Computed values

formula	space group	expt.	method	remark	energy of formation [eV/atom]
SrNiRuSiGe	#20	-	hybrid DFT (HSE06)	-	-0.6
ordered GeSe0.75S0.25	#6	-	r²SCAN-L	doubtful: it includes the strain energy of another functional's geometry	-0.2
RbTlBa2Br6	#146	-	r²SCAN-L	-	-2.1
BSCl	P21/m	-	RPA@r²SCAN	-	-0.8
Ba2SrNa	P4mm	-	hybrid DFT (HSE06)	doubtful: it includes the strain energy of another functional's geometry	0.0
selenium(IV) oxide	#40	SeO2 (P42/mbc): formation enthalpy = -0.7791 eV/atom (crystalline, rotating bomb calorimetry)	RPA@r²SCAN	doubtful: it includes the strain energy of another functional's geometry	-0.7
Ti2CuZn	#139	-	hybrid DFT (HSE06)	-	0.0
Zn2GeS4	#121	-	PET-OMat-S (machine-learned potential)	-	-0.6